First-principles data

Formula  Space group  Functional  Quadrupole coupling size (Ni) [MHz]  Highest NQR line (Ni) [MHz]
Al₄Ir₂LaNi  No. 166  r2SCAN  4.87  2.44